formula; space group; theory; result
In2IrY; #63; DFT (r2SCAN); "free-carrier plasma frequency 4.32 eV; root mean square (RMS) electron velocity on the Fermi surface 5.30 ×10⁵ m/s; ρ_0λ product 14.8 ×10⁻¹⁶ Ω m²; minimum plasma energy ħω_p 3.85 eV; max. plasma freq. 4.69 eV; ρλ product along the best axis 12.5 ×10⁻¹⁶ Ω m²"
Ga2Rh3Sc; #65; DFT (r2SCAN); cell volume per atom 14.4 Å³/atom
La2CuGa3Al4; P-4m2; DFT (r2SCAN); "width of the photon-energy range with hyperbolic dispersion 0.00 eV; avg. Im ε_inter for λ from 800 to 2500 nm 46"
Zn2PtMgAc; #44; DFT (r2SCAN); "ε_2^inter(0.5 eV) 77; ε_2^inter(0.75 eV) 68; ε_2^inter(1 eV) 46; ε_2^inter(1.25 eV) 30; ε_2^inter(1.5 eV) 22; ε_2^inter(2 eV) 9.4"
PuCsHCl6; #1; r2SCAN+U; "average Bader charge of Cs 0.90 e; average Bader charge of Pu 2.29 e; average Bader charge of H 0.41 e; average Bader charge of Cl -0.60 e"
Pt12Pd3Ir; #123; DFT (r2SCAN); "free-carrier plasma frequency 4.85 eV; root mean square (RMS) electron velocity on the Fermi surface 2.76 ×10⁵ m/s; ρ_0λ product 6.64 ×10⁻¹⁶ Ω m²; minimum plasma energy ħω_p 4.15 eV; max. plasma freq. 5.16 eV; ρλ product along the best axis 5.92 ×10⁻¹⁶ Ω m²"
GaRh12B6; #204; DFT (r2SCAN); "B 2p orbital occupancy per atom 2.3; B 2p-band center vs. E_F (occupied states) -5.52 eV"
AlZn2CuSr; #44; DFT (r2SCAN); "ε_2^inter(0.5 eV) 48; ε_2^inter(0.75 eV) 25; ε_2^inter(1 eV) 33; ε_2^inter(1.25 eV) 28; ε_2^inter(1.5 eV) 29; ε_2^inter(2 eV) 13"
La2Fe17C2; C2/m; DFT (r2SCAN); "lanthanum site moment -0.20 μ_B; carbon site moment -0.21 μ_B"
Cr2CsCl6; #162; r2SCAN+U+rVV10; "average Bader charge of Cs 0.90 e; average Bader charge of Cr 1.55 e; average Bader charge of Cl -0.67 e"
InGa3Al; C2/m; DFT (r2SCAN); "In 5s orbital occupancy per atom 1.3; In 5s-band center vs. E_F (occupied states) -4.28 eV; In 5p orbital occupancy per atom 1.4; In 5p-band center vs. E_F (occupied states) -3.65 eV; Ga 4s orbital occupancy per atom 1.1; Ga 4s-band center vs. E_F (occupied states) -5.90 eV"
stannite SnMgCu2S4; -; DFT (r2SCAN); "stiffness coefficient c11 92.3 GPa; stiffness coefficient c12 63.6 GPa; stiffness coefficient c13 59.5 GPa; stiffness coefficient c33 92.2 GPa; stiffness coefficient c44 35.9 GPa; stiffness coefficient c66 41.5 GPa"